First-principles data

With HSE06 on r2SCAN geometries, we obtain for an H atom (neighbours In at 1.80 Å (which has 4 O), In at 2.30 Å (5 O); nearest O at 2.65 and 2.77 Å) at an O vacancy holding one H (charge 0; as H on metal; the missing O was bonded to 3 In; nearest metals In at 2.0 Å, In at 2.2 Å, In at 2.3 Å, Zn at 3.1 Å and In at 3.1 Å) in amorphous InGaZnO4 (remark: not checked against measurements; a learned potential made the glass; the structure isn't a minimum in HSE06; it may ionize in a larger cell; this form is never the stable one in HSE06) an isotropic part of the ¹H hyperfine tensor of 69.2 MHz, an A_min(¹H) (hyperfine principal value of smallest magnitude) of 66.2 MHz, a ¹H hyperfine interaction along the principal axis of second-strongest coupling of 66.6 MHz and a largest-magnitude principal value of the ¹H hyperfine tensor of 74.8 MHz.